Calculated properties

Compound, Symmetry, Case, Functional, Remark, Association energy for (Mg_Hf–Ta_Hf)[7-] from Mg_Hf[2-] + Ta_Hf[5-] (energy released on pairing) [eV]
HfO2, Pca21, Mg on Hf's site next to Ta on Hf's site, PBE0, some electrons of Mg_Hf–Ta_Hf(-7) may be the host's own; Mg_Hf–Ta_Hf(-7) may not be converged; some electrons of Ta_Hf(-5) may be the host's own; Ta_Hf(-5) may not be converged, -1.36